[PBEsol] Sr2BiTaO6 (space group Amm2, orthorhombic), ε_biax = -1% in the (010) plane: strain energy = 1.093 meV atom⁻¹, half-trace of the in-plane stress tensor (compression negative) = -0.876 GPa